Simulation summary

According to r²SCAN+rVV10, a surface Al atom (bonded to 6 Al, and to N of the adsorbate; 0.9 Å above the adsorbate-free surface's top heavy atom) beside intact adsorbed HfCp(NMe2)3 on clean Al(111) (surface coverage 0.91 nm⁻²) has a shortest bond length Al-Al of 2.87 Å, a longest bond length Al-Al of 2.96 Å and a bond length Al-N (to the adsorbate) of 2.06 Å.